{"compound": "MnI2O6", "space_group": "P21, #4", "system": "N_O center (site 6 of 6), with 8.33% nitrogen", "method": "GGA-PBEsol", "remark": "not the ground state", "net spin magnetisation per cell [μB]": 9, "largest single-site spin moment (m_max) [μB]": 4.183}
{"compound": "CaCs2Cl2I2(100) surface", "space_group": "I4/mmm, #139", "system": "13.5 Å thick", "method": "r²SCAN", "E_vac − E_CBM [eV]": 1.06}
{"compound": "Sn5Si2Ge7", "space_group": "R3m, #160", "method": "HISS", "density of electronic states g(E) within roughly 0.4 eV on either side of the Fermi level [states/eV per atom]": 0.032}
{"compound": "ZnCuHf4", "space_group": "P4/mmm, #123", "method": "MACE-MPA-0 (machine-learned potential)", "ΔHf [eV/atom]": -0.17}
{"compound": "Al2SiO5", "space_group": "Pnnm", "system": "Fe substituting for Al (5-fold site), 1 in 16", "method": "HSE", "a-axis lattice constant [angstrom]": 7.823, "cell length b [angstrom]": 7.917, "lattice parameter c [angstrom]": 5.569, "⟨dNN⟩ (dopant site, 5-fold coordination) [angstrom]": 1.922, "relative change in volume per atom [%]": 0.909}
{"compound": "GaAlAsSb", "space_group": "Cm", "system": "(010) surface, 8.0 Å film", "method": "MS1", "electron work function [eV]": 4.59}
{"compound": "TiZrGe2O8(100) surface", "space_group": "Cmm2, #35", "system": "9.6 Å thick", "method": "HISS", "calculated band-gap energy [eV]": 3.56}
{"compound": "Cu2FeGeSe4", "space_group": "Fmm2", "system": "Ga substituting for Ge, 1 in 4", "method": "GGA-PBEsol", "substitution energy E_sub [eV]": -0.77}
{"compound": "AlFe4Si3", "space_group": "P4/mmm, #123", "system": "V_Al⁰ center, 32 atoms/cell", "method": "HSE", "density of electronic states g(E) within roughly 0.4 eV on either side of the Fermi level [states/eV per atom]": 0.251}
{"compound": "CoIr3(100) surface", "space_group": "I4/mmm, #139", "system": "5.6 Å thick", "method": "HSE", "electron work function [eV]": 5.24}
{"compound": "CrHfN", "space_group": "P4/nmm, #129", "system": "Fe_Cr center, on 1 of 8 sublattice sites", "method": "r²SCAN", "remark": "doubtful: the cells may be in different spin or electronic states, so their differences needn't come from the stated change", "density of electronic states g(E) within roughly 0.4 eV on either side of the Fermi level [states/eV per atom]": 0.342, "net spin magnetisation per cell [μB]": 3.109}
{"compound": "TiTaPt2Al4", "space_group": "Pmm2", "method": "r²SCAN+SOC", "density of electronic states g(E) within roughly 0.4 eV on either side of the Fermi level [states/eV per atom]": 0.577}
{"compound": "Ba2ScAsO6", "space_group": "Fm-3m", "system": "Sn substituting for As, 1 in 4", "method": "LDA", "remark": "doubtful", "net spin magnetisation per cell [μB]": 0.013, "largest single-site spin moment (m_max) [μB]": 0.001}
{"compound": "In2CaBa2Sb4(010) surface", "space_group": "C2/m, #12", "system": "7.7 Å thick", "method": "GGA-PBEsol", "remark": "doubtful", "density of electronic states g(E) within roughly 0.2 eV on either side of the Fermi level [states/eV per atom]": 0.347}
{"compound": "W2Nb2S7Se", "space_group": "P1, #1", "system": "Se_W⁰ center (next to 5 S and 1 Se), 24 atoms/cell", "method": "r²SCAN+D3(BJ)", "density of electronic states g(E) within roughly 0.4 eV on either side of the Fermi level [states/eV per atom]": 0.320}
{"compound": "Zn2NiFe(110) surface", "space_group": "P4/mmm, #123", "system": "3.7 Å thick", "method": "r²SCAN", "mean NN distance [angstrom]": 2.424, "z_max − z_min of the slab's atomic positions [angstrom]": 2.053, "minimum distance between any two atoms [angstrom]": 2.361}
{"compound": "ULaAs2", "space_group": "P4/mmm, #123", "method": "SevenNet-0 (machine-learned potential)", "remark": "without LO-TO splitting", "ω_max(Γ) [cm⁻¹]": 162}
{"compound": "Zn3Y2", "space_group": "Cmcm, #63", "method": "GGA-PBEsol", "density of electronic states g(E) within roughly 0.4 eV on either side of the Fermi level [states/eV per atom]": 0.900}
{"compound": "Zn4Mg4Ba3", "space_group": "I-42m, #121", "system": "V_Zn⁰ center, 33 atoms/cell", "method": "rev-vdW-DF2", "density of electronic states g(E) within roughly 0.4 eV on either side of the Fermi level [states/eV per atom]": 0.784}
{"compound": "Zn4S3Te", "space_group": "R3m, #160", "method": "HSE", "a-axis lattice constant [angstrom]": 3.964, "lattice parameter c [angstrom]": 77.86}
{"compound": "Li2TlAsI6", "system": "(11-20) film, about 11 Å thick (on the ordered crystal's own axes), with Cl for the outermost I", "method": "GGA-PBEsol", "mean NN distance [angstrom]": 2.689, "thickness excluding van der Waals radii [angstrom]": 9.376, "dNN between a substituted site and the rest of the film [angstrom]": 2.295}
{"compound": "Ti3Ru4Zn", "space_group": "R-3m", "system": "(11-20) surface, 10.7 Å film", "method": "N12", "density of electronic states g(E) within roughly 0.2 eV on either side of the Fermi level [states/eV per atom]": 0.680}
{"compound": "PdCrAs", "space_group": "P-62m, #189", "system": "P_As center (next to 6 Cr and 3 Pd), with 16.7% phosphorus", "method": "r²SCAN+SOC", "density of electronic states g(E) within roughly 0.4 eV on either side of the Fermi level [states/eV per atom]": 0.244, "net spin magnetisation per cell [μB]": 18.93, "largest single-site spin moment (m_max) [μB]": 3.311, "max. abs. orbital moment on a single atom [μB]": 0.013}
{"compound": "Mn3FeNi2", "space_group": "P4/mmm", "system": "(110) surface, 4.0 Å film", "method": "r²SCAN", "surface energy [J/m²]": 1.94}
{"compound": "AlMnCr", "space_group": "I4mm, #107", "method": "r²SCAN", "remark": "doubtful: it includes the strain energy of another functional's geometry", "ΔHf [eV/atom]": -0.02}
{"compound": "GaInTe2(101) surface", "space_group": "I4/mcm, #140", "system": "7.8 Å thick", "method": "LDA", "VBM depth below vacuum [eV]": 4.43}
{"compound": "SnMg7", "space_group": "I4/mmm, #139", "method": "MACE-MPA-0 (machine-learned potential)", "elastic tensor component C44 [GPa]": 17.56, "Poisson's ratio (Voigt–Reuss–Hill average)": 0.322, "polycrystalline P-wave velocity [km s⁻¹]": 4.789, "vt (polycrystal) [km s⁻¹]": 2.454, "elastic Debye temperature θD [K]": 287.9}
{"compound": "SnHfS2Te2", "space_group": "P3m1, #156", "system": "Cl_Te center (site 4 of 4), on 1 of 12 sublattice sites", "method": "SCAN+rVV10", "density of electronic states g(E) within roughly 0.4 eV on either side of the Fermi level [states/eV per atom]": 0.301}
{"compound": "YCuSTe", "space_group": "R-3m", "method": "MACE-MPA-0 (machine-learned potential)", "ΔHf [eV/atom]": -1.13}
{"compound": "SnInLa14", "space_group": "P4/mmm, #123", "system": "V_La⁰ center (site 1 of 5), 32-atom supercell, elemental reference states", "method": "GGA-PBEsol", "energy of formation [eV]": 1.50}
{"compound": "Ga4PtIr3Sr2", "space_group": "P-4m2, #115", "system": "Pt_i⁰ center, 30-atom supercell, elemental reference states", "method": "PET-MAD-S 1.6 (machine-learned potential)", "energy of formation [eV]": 1.63}
{"compound": "Al4Co5Fe", "space_group": "P4/mmm, #123", "method": "PET-OMat-S (machine-learned potential)", "volume per atom [Å³/atom]": 11.6}